Simulation summary

crystal  symmetry  system  theory  remark  result
SbSiTe₃  No. 148  negative charge carriers (e⁻)  r2SCAN + spin-orbit coupling  The undoped crystal's own electrons and holes change the coefficient by 10 μV/K or more up to 10¹⁸ per cm³ at 600 K and up to 10¹⁹ at 900 K, and the second set's often at heavier doping and lower temperature too. Those values hang on the gap, and on giving electrons and holes the same relaxation time. r2SCAN usually makes a gap too narrow. HSE06 gives these bands a gap of 0.66 eV  Seebeck coefficient S at T = 600 K and doping concentration 1e+18 cm⁻³ -414 μV/K; Seebeck coefficient S at T = 600 K and doping concentration 1e+19 cm⁻³ -251 μV/K; Seebeck coefficient S at T = 600 K and doping concentration 1e+20 cm⁻³ -159 μV/K; Seebeck coefficient S at T = 600 K and doping concentration 1e+21 cm⁻³ -74 μV/K
SrMg₂Sb₂  No. 164  p-type transport  r2SCAN + spin-orbit coupling  The undoped crystal's own electrons and holes change the coefficient by 10 μV/K or more up to 10¹⁸ per cm³ at 900 K, and the second set's often at heavier doping and lower temperature too. Those values hang on the gap, and on giving electrons and holes the same relaxation time. r2SCAN usually makes a gap too narrow. HSE06 gives these bands a gap of 1.27 eV  Seebeck coefficient S at T = 600 K and doping concentration 1e+18 cm⁻³ 534 μV/K; Seebeck coefficient S at T = 600 K and doping concentration 1e+19 cm⁻³ 338 μV/K; Seebeck coefficient S at T = 600 K and doping concentration 1e+20 cm⁻³ 158 μV/K; Seebeck coefficient S at T = 600 K and doping concentration 1e+21 cm⁻³ 51 μV/K
K2GeF6  P-3m1  holes  r2SCAN + spin-orbit coupling  The holes are so heavy that they may hop rather than move in bands, which the calculation assumes  Seebeck coefficient S at T = 600 K and doping concentration 1e+18 cm⁻³ 921 μV/K; Seebeck coefficient S at T = 600 K and doping concentration 1e+19 cm⁻³ 723 μV/K; Seebeck coefficient S at T = 600 K and doping concentration 1e+20 cm⁻³ 524 μV/K; Seebeck coefficient S at T = 600 K and doping concentration 1e+21 cm⁻³ 325 μV/K
InPO4·H2O  P-1  electrons  r2SCAN + spin-orbit coupling  -  Seebeck coefficient S at T = 600 K and doping concentration 1e+18 cm⁻³ -485 μV/K; Seebeck coefficient S at T = 600 K and doping concentration 1e+19 cm⁻³ -290 μV/K; Seebeck coefficient S at T = 600 K and doping concentration 1e+20 cm⁻³ -118 μV/K
Sr₂Bi₂O₂S₃  No. 12  p-type transport  r2SCAN + spin-orbit coupling  -  Seebeck coefficient S at T = 600 K and doping concentration 1e+18 cm⁻³ 568 μV/K; Seebeck coefficient S at T = 600 K and doping concentration 1e+19 cm⁻³ 373 μV/K; Seebeck coefficient S at T = 600 K and doping concentration 1e+20 cm⁻³ 199 μV/K; Seebeck coefficient S at T = 600 K and doping concentration 1e+21 cm⁻³ 76 μV/K
cesium guanidinate (CH₄CsN₃)  No. 62  p-type transport  HSE06 + spin-orbit coupling  -  Seebeck coefficient S at T = 600 K and doping concentration 1e+18 cm⁻³ 730 μV/K; Seebeck coefficient S at T = 600 K and doping concentration 1e+19 cm⁻³ 532 μV/K; Seebeck coefficient S at T = 600 K and doping concentration 1e+20 cm⁻³ 334 μV/K; Seebeck coefficient S at T = 600 K and doping concentration 1e+21 cm⁻³ 146 μV/K
rock-salt LaAs  Fm-3m  holes  HSE06 + spin-orbit coupling  -  Seebeck coefficient S at T = 600 K and doping concentration 1e+18 cm⁻³ -45 μV/K; Seebeck coefficient S at T = 600 K and doping concentration 1e+19 cm⁻³ -37 μV/K; Seebeck coefficient S at T = 600 K and doping concentration 1e+20 cm⁻³ 42 μV/K; Seebeck coefficient S at T = 600 K and doping concentration 1e+21 cm⁻³ 80 μV/K
MgAlO(PO₄)  No. 14  p-type transport  HSE06 + spin-orbit coupling  The holes are so heavy that they may hop rather than move in bands, which the calculation assumes  Seebeck coefficient S at T = 600 K and doping concentration 1e+18 cm⁻³ 794 μV/K; Seebeck coefficient S at T = 600 K and doping concentration 1e+19 cm⁻³ 596 μV/K; Seebeck coefficient S at T = 600 K and doping concentration 1e+20 cm⁻³ 398 μV/K; Seebeck coefficient S at T = 600 K and doping concentration 1e+21 cm⁻³ 201 μV/K